Simulation summary

Fe₂LiB₂ (I4/mmm)
functional: r²SCAN
formation energy from the elements: -0.01 eV per atom